PBEsol run on Fe3Pt2Ni in C2/m, at 9 GPa finished: magnetic moment = 1.57 μB per atom
HSE06 run on KCdCrBr6 in P312 finished: magnetic moment = 0.33 μB per atom